* Ag2Ca4Ga in R-3m: DFT-r2SCAN colour CIELAB (L*) 85, colour CIELAB (a*) 0.00, colour CIELAB (b*) 19, colour CIELAB (C*) 19